{"formula": "monoclinic Y-Ru-Al compound YRuAl11", "sg": "C2/m, no. 12", "case": "point defect Lu_Y, sublattice concentration 1/4", "xc": "SOGGA", "remark": "doubtful: it includes the strain energy of another functional's geometry", "substitution energy E_sub [eV]": 0.41}
{"formula": "rhombohedral InGa2B2Sb5", "sg": "R3m, no. 160", "case": "(11-20) facet, film thickness 4.1 Å", "xc": "optPBE-vdW", "calculated VBM–CBM gap [eV]": 1.07}
{"formula": "tetragonal silver gallium ditelluride", "sg": "P-4m2, no. 115", "case": "point defect Mg_Ag, sublattice concentration 1/8", "xc": "r2SCAN+SOC", "remark": "doubtful: it includes the strain energy of another functional's geometry", "substitution energy E_sub [eV]": -1.04}
{"formula": "monoclinic ordered In0.5Al0.5P0.875As0.125", "sg": "Pm, no. 6", "case": "point defect Va_In⁰ (site 3 of 4), 32-atom host supercell, chemical potentials taken from the elemental phases", "xc": "HSE06", "remark": "doubtful: it includes the strain energy of another functional's geometry", "energy of formation [eV]": 4.37}
{"formula": "triclinic magnesium bismuth oxide MgBi4O8", "sg": "P-1, no. 2", "xc": "HSE06", "calculated largest Eg near the Fermi energy [eV]": 1.986, "calculated highest occupied to lowest unoccupied eigenvalue gap [eV]": 1.986}
{"formula": "tetragonal Pt-Ag-Cu-Al compound PtAgCuAl9", "sg": "P4mm, no. 99", "case": "point defect Al_Pt⁰, 48-atom host supercell, chemical potentials taken from the elemental phases", "xc": "r2SCAN", "energy of formation [eV]": 1.76}
{"formula": "monoclinic silver metaantimonate", "sg": "C2/m, no. 12", "case": "point defect As_Sb, sublattice concentration 1/6", "xc": "optB88-vdW", "remark": "doubtful: it includes the strain energy of another functional's geometry", "substitution energy E_sub [eV]": 0.97}
{"formula": "tetragonal BaBi4O6Cl2", "sg": "I4/mmm, no. 139", "xc": "vdW-DF2", "density of states within about 0.4 eV of the Fermi energy [states/eV per atom]": 0.172}